Simulation summary

Q: What does HSE06 hybrid DFT give for FeIO2 in C2/m, #12?
A: The magnetic moment per atom is 0.1 μ_B/atom.

Task: estimate the SevenNet-l3i5 (machine-learned potential) result for the Pt-Au compound PtAu in R-3m, #166.
Answer: cell volume per atom 17 A^3/atom

Task: estimate the HSE06 hybrid DFT result for FeSn2 in Fddd (spins alternating (001) planes).
Answer: magnetic moment per atom 0.0 μ_B/atom

Task: estimate the BEEF-vdW result for the Ca-In compound Ca5In in C2/m, #12.
Answer: cell volume per atom 38 A^3/atom